Computed values

Calculations on rhombohedral Si(CN)F3 [No. 160] with r2SCAN+D4 yield a density of 2.12 g/cm³ and an energy above competing phases of 274 meV/atom.